Computed values

monoclinic HfO2 in P21/c, Se_O, at the O site with 3 Hf neighbors (average distance 2.08 Å), spin moment 1 μB in the +1 charge state and 0 μB in the 0 charge state by HISS (remark: it has rearranged away from the named sites; one charge is never the lowest (negative U)) -> mass-weighted structural difference ΔQ = (Σ m_i ΔR_i²)^½ between charge states +1 and 0 3.28 amu^½ Å, largest shift in atomic position between the relaxed +1 and 0 charge states 0.26 angstrom
4H-CSi, Au_Si, Si(h) site, total magnetization 2 μ_B (q = +1) and 3 μ_B (q = 0) by DD-r2SCAN -> mass-weighted structural difference ΔQ = (Σ m_i ΔR_i²)^½ between charge states +1 and 0 0.62 amu^½ Å, largest shift in atomic position between the relaxed +1 and 0 charge states 0.05 angstrom
beta-Si3N4 in P63/m, N on Si's site, net spin 0 μB at charge -3 and 1 μB at charge -4, in a metastable form at charge -3 by DD-r2SCAN (remark: one charge is never the lowest (negative U); the same atoms are lower as another defect; an unsure charge correction) -> mass-weighted structural difference ΔQ = (Σ m_i ΔR_i²)^½ between charge states -3 and -4 3.97 amu^½ Å, largest shift in atomic position between the relaxed -3 and -4 charge states 0.69 angstrom
alpha-quartz O2Si, As_Si–H_i center, net spin moment: 1 μB for charge +1, 0 μB for charge 0, metastable defect configuration for charge 0 by DD-r2SCAN (remark: one charge is never the lowest (negative U)) -> mass-weighted structural difference ΔQ = (Σ m_i ΔR_i²)^½ between charge states +1 and 0 5.47 amu^½ Å, largest shift in atomic position between the relaxed +1 and 0 charge states 0.57 angstrom